Simulation summary

When the zinc blende polymorph of GaN with an anion-site P fraction of 2.08% (variable-cell relaxation to zero stress, Ga$_{48}$PN$_{47}$ supercell) is calculated with HSE06 on r2SCAN+rVV10 geometries (remark: not checked against measurements), the E$_{VBM}$ − E$_{VBM}$(wurtzite), aligned at the anions is -0.11 eV and the CBM relative to wurtzite CBM (aligned at the anions) is -0.20 eV.